Crystal, Symmetry, Case, Theory, Remark, Result
BiVS4, No. 187, -, LDA, -, DOS near EF (about ±0.2 eV) 0.772 states/eV per atom; spin polarization near the Fermi level -28.31 %; largest atomic spin magnetic moment 0.614 μB
Ta5Nb, No. 47, on the lattice of Zr5Nb, GGA-PBE, -, DOS near EF (about ±0.2 eV) 1.602 states/eV per atom
Zn3GeO4, Cm, on the lattice of Sn3GeO4, LDA, doubtful, DOS near EF (about ±0.2 eV) 0.081 states/eV per atom
Cd2MgPb, No. 194, -, GGA-PBEsol, "doubtful: the k-mesh, or the interpolation on it, may be too coarse", DOS near EF (about ±0.2 eV) 0.333 states/eV per atom
Fe2Pt3Ni3, Pmm2, +2.4% biaxial strain in the (001) plane, SCAN, -, DOS near EF (about ±0.2 eV) 0.501 states/eV per atom; spin polarization near the Fermi level -44.11 %; largest atomic spin magnetic moment 3.398 μB
TeMoO6, No. 123, -, GGA-PBEsol, doubtful, DOS near EF (about ±0.2 eV) 0.119 states/eV per atom
Co4HfZrSi4, No. 65, +5.4% shear strain between [010] and [100], GGA-PBE, -, DOS near EF (about ±0.2 eV) 0.509 states/eV per atom; strain energy 14.14 meV per atom; shear stress 6.201 GPa
WTaS2Se2, P3m1, on the lattice of WReS2Se2, LDA, -, DOS near EF (about ±0.2 eV) 0.467 states/eV per atom
ZrTiBi2Br2, -, sheet, GGA-PBEsol, -, DOS near EF (about ±0.2 eV) 0.653 states/eV per atom; largest atomic spin magnetic moment 0.001 μB
NbWS4, -, "sheet, on the lattice of NbWSe4", r²SCAN, -, DOS near EF (about ±0.2 eV) 0.357 states/eV per atom
NbSi, No. 65, -, LAK, -, DOS near EF (about ±0.2 eV) 0.473 states/eV per atom; average band velocity magnitude at EF 8.045 10⁵ m/s
WCo2, No. 164, on the lattice of WMo2, r²SCAN, -, DOS near EF (about ±0.2 eV) 0.865 states/eV per atom; spin polarization near the Fermi level -30.96 %; largest atomic spin magnetic moment 1.971 μB
Ti2W2Cu, No. 8, -, LAK, -, DOS near EF (about ±0.2 eV) 0.892 states/eV per atom
AgPt2SbO4, Immm, -, GGA-PBEsol, -, DOS near EF (about ±0.2 eV) 0.822 states/eV per atom
Ge2SSe3, -, sheet, LDA, -, DOS near EF (about ±0.2 eV) 0.287 states/eV per atom
Ti2CN, P-3m1, +1.5% uniaxial strain along [0001], GGA-PBEsol, -, DOS near EF (about ±0.2 eV) 0.415 states/eV per atom; average band velocity magnitude at EF 3.751 10⁵ m/s
TaWCO, No. 156, -, GGA-PBE, -, DOS near EF (about ±0.2 eV) 0.808 states/eV per atom; average band velocity magnitude at EF 1.978 10⁵ m/s
HfZr3N4, No. 65, -, optB88-vdW, -, DOS near EF (about ±0.2 eV) 0.335 states/eV per atom
NbW3, No. 65, -, WC, -, DOS near EF (about ±0.2 eV) 0.407 states/eV per atom; average band velocity magnitude at EF 7.541 10⁵ m/s
CoSi, P63/mmc, started as wurtzite, r²SCAN, -, DOS near EF (about ±0.2 eV) 0.809 states/eV per atom; total-energy difference E − E_P213 732.1 meV per atom
VSSe, -, sheet, WC, -, DOS near EF (about ±0.2 eV) 0.565 states/eV per atom; spin polarization near the Fermi level -9.48 %; largest atomic spin magnetic moment 0.658 μB
TaNb3VN5, No. 8, -3.6% biaxial strain in the (001) plane, GGA-PBE, -, DOS near EF (about ±0.2 eV) 0.140 states/eV per atom
BaHfAl4, No. 216, "+2% biaxial strain in the (111) plane, other dimensions held", GGA-PBEsol, -, DOS near EF (about ±0.2 eV) 0.744 states/eV per atom
L12 Pt3Ni, -, -, GGA-PBE, -, DOS near EF (about ±0.2 eV) 1.675 states/eV per atom; spin polarization near the Fermi level -44.61 %; Voigt–Reuss–Hill shear modulus 86.66 GPa; Young's modulus E in the Hill approximation 233.2 GPa; single-crystal elastic constant C11 326.4 GPa; single-crystal elastic constant C12 213.5 GPa